* ThMn2Co3 in P6/mmm, #191: OFR2 formation energy -0.1 eV per atom
* CaRuO4 in P-1, #2: DFT (r2SCAN) magnetic moment 0.0 μB per atom
* NaAcS2 in R-3m, #166: DFT (r2SCAN) magnetic moment 0.0 μB per atom
* K2SiN2 in Ibam, (110) surface: DFT (r2SCAN) surface energy 0.3 J/m²